Be2Ta3 (P4/mbm), (001) single crystal, in-plane transport perpendicular to [100], fully diffuse surface scattering (p = 0) | r2SCAN + a Boltzmann size-effect model (remark: not checked against measurements; its bulk resistivity comes from a calculation that missed its lab check; the phonons aren't converged) | line resistivity at 295 K (5 nm CD, aspect ratio 1): 65.0 uOhm cm | line resistivity at 295 K (10 nm CD, aspect ratio 1): 51.0 uOhm cm | line resistivity at 295 K (20 nm CD, aspect ratio 1): 44.3 uOhm cm
adsorption system of SiF4 on hydroxylated TiO2(001) (anatase), 4.7 terminal OH nm^-2, associative (non-dissociative) adsorption at 0.78 nm⁻² | RPBE-D3//r2SCAN+rVV10 (remark: not checked against measurements; distant slab atoms move, so it may depend on the cell's size; the real surface's reconstruction is left out) | adsorption energy E_ads (negative = exothermic): -0.39 eV
ordered Hf0.5Zr0.5O2 (Pc), Fe replacing Hf, polar orthorhombic phase, Hf and Zr in alternate (001) planes, charge 0, spin 3, about C1 symmetry, nucleus: O with 1 Hf at 2.04 Å, 1 Fe at 2.07 Å and 1 Zr at 2.15 Å, 2.07 Å from the atom with the most spin | HSE06 (remark: a lower, rearranged state exists) | a_iso(¹⁷O): -10.9 MHz | ¹⁷O axial hyperfine parameter b with A∥ = a + 2b: -2.33 MHz | ¹⁷O quadrupole coupling constant: -1.50 MHz | asymmetry parameter η: 0.47 | net spin within the atom's Voronoi cell: 0.167 electrons | integrated s spin density inside the atomic PAW sphere: 0.009 electrons
gallium oxide (C2/m), β-Ga2O3 structure, b < c < a, β = 104°, uniaxial tensile stress along [101] | RPBE (remark: the same calculation in r2SCAN missed its lab check) | ideal tensile strength (ITS, first local maximum in true stress): 7.13 GPa
polar orthorhombic (Pca21) HfO2 with Al on 6.25% of the cation sites, compensating vacancies on 1.56% of the O sites and uncompensated vacancies on 3.12% of the O sites, stress-free, one quasi-random Hf30Al2O61 cell, single domain, axis 1 the long one and 3 along the polarization as counted from fluorite | LDA (remark: not checked against measurements) | piezoelectric strain constant d33: -2.4 pm/V | piezoelectric strain constant d31: -0.6 pm/V | piezoelectric strain constant d32: -1.7 pm/V | piezoelectric strain constant d15: -1.0 pm/V | piezoelectric strain constant d24: 10.8 pm/V | effective piezoelectric coefficient d33,f of a clamped film along c: -3.21 pm/V
Ru(chd) adsorbed on Ru/Si-terminated CsCl-type RuSi(110), chd: 1,3-cyclohexadiene | rev-vdW-DF2 | shortest adsorbate-to-substrate Ru–Si bond distance: 2.31 Å | shortest bond from adsorbate Ru to surface Ru: 2.49 Å | longest Ru–C bond in the adsorbed species: 2.24 Å | longest C-C bond length in the adsorbate: 1.54 Å
low-density a-InGaZnO4 (ρ = 5.53 g/cm³), O atom (neighbours Ga at 1.86 Å (which has 4 O), Zn at 2.03 Å (4 O), In at 2.14 Å (5 O), In at 2.38 Å (5 O); 2.5 Å from the defect) at interstitial H (charge -1; as H on metal; nearest metals In at 1.8 Å, In at 2.0 Å, In at 3.3 Å, Zn at 3.4 Å and Ga at 3.4 Å) | r2SCAN (remark: such values missed their lab check; a learned potential made the glass; usually not the lowest form at this charge) | C_Q(¹⁷O): 3.87 MHz | electric field gradient asymmetry parameter: 0.26
aluminum nitride, Co in an interstitial position | r2SCAN (remark: a lower state may be missing) | no. of unpaired electrons for defect charge +3: 0.0 | no. of unpaired electrons for defect charge +1: 2 | no. of unpaired electrons for defect charge 0: 1 | no. of unpaired electrons for defect charge -1: 0.0 | local magnetic moment on the Co atom in charge state +1, within its PAW sphere: 1.74 Bohr magnetons | local magnetic moment on the Co atom in charge state 0, within its PAW sphere: 0.91 Bohr magnetons
a-InZnO (In:Zn = 1:3), Zn atom (neighbours O at 1.92, 1.93 and 2.03 Å; H at 1.61 Å; nearest metal Zn at 2.64 Å; 1.61 Å from the defect) at an O vacancy holding two H (charge +1; as two H on metals; the missing O was bonded to 2 In and 2 Zn; nearest metals Zn at 1.8 Å, Zn at 2.4 Å, In at 2.5 Å, In at 2.6 Å and Zn at 2.7 Å) | r2SCAN (remark: a learned potential made the glass; the structure isn't a minimum in HSE06; the isotropic part lacks core polarization; this form is never the stable one in HSE06) | isotropic HFCC of ⁶⁷Zn: 24.1 MHz | smallest-magnitude ⁶⁷Zn A-tensor principal component: 19.8 MHz | zinc-67 principal hyperfine parameter A of intermediate magnitude: 22.0 MHz | zinc-67 principal hyperfine parameter A of largest magnitude: 30.5 MHz
bare (0001) face of ruthenium, reaction HfCp2Cl2 → C10H9Cl2Hf* + H* (by C-H scission; HfCp2Cl2 = dichlorobis(cyclopentadienyl)hafnium) at a full inhibitor layer of acetylacetone (enol) (bound by Hacac → C5H7O2* + ½ H2; 2.5 per nm²), 1.57 nm² supercell | optB88-vdW//r2SCAN+rVV10 (remark: not checked against measurements; an unconfirmed saddle; the inhibitors move aside, over an unknown barrier) | apparent barrier (transition state vs. separated reactants): 0.81 eV | barrier height measured from the adsorbed state: 1.94 eV | shift of the transition-state energy by the inhibitor, inhibited less uninhibited surface, each at its best site: 2.19 eV
elementary step AlH* → Al* + H* on the Al-terminated (110) surface of Al3Ti | harmonic transition-state theory on rev-vdW-DF2 (remark: this method missed its lab check on barriers) | log10(kf/s⁻¹) at 200 °C: 6.3 | log10(kf/s⁻¹) at 300 °C: 7.5 | log10(kf/s⁻¹) at 400 °C: 8.3 | log10 of the site-normalized backward rate constant in s⁻¹ at unit coverages, 300 °C: 8.3
bare α-quartz SiO2(0001), closed by siloxane bridges, band of the antisymmetric C-H stretch of CH3 bonded to N (the 2nd highest in wavenumber of 4 such; one mode per cell) at the reacting site after the step Hf(NEtMe)4 → Hf(NEtMe)3* + NEtMe*, cell area 1.4 nm² | r2SCAN+rVV10 (remark: not checked against measurements; the product may have lower forms) | per-cell infrared absorption intensity for light polarized normal to the surface: 0.5 km/mol